According to r2SCAN+rVV10, the reaction InCH3(g) → InCH3* (adsorption of a growth species) on clean AlAs(110) (1.36 nm² cell) (remark: charges from the smooth valence density) has a Bader charge of the adsorbed In atom of 0.39 e and a Bader charge of the adsorbed C atom of -0.36 e.